Formula & Theory & Remark & Result \\
\hline
RbLaO2(0001) (R-3m) covered by Au(111) (Fm-3m) & r²SCAN+rVV10 with HSE06 band edges & this method failed a lab check: a barrier's change between two metals on one substrate & n-type SBH 4.05 eV; p-type SBH 0.698 eV \\
In0.375Ga0.625As/In0.3125Ga0.6875As on GaAs(001) & HSE06 + SOC & - & band offset CBM(In0.3125Ga0.6875As) − CBM(In0.375Ga0.625As) 0.0402 eV; band offset VBM(In0.375Ga0.625As) − VBM(In0.3125Ga0.6875As) 0.0152 eV; computed bandgap of In0.375Ga0.625As 0.823 eV; computed bandgap of In0.3125Ga0.6875As 0.878 eV \\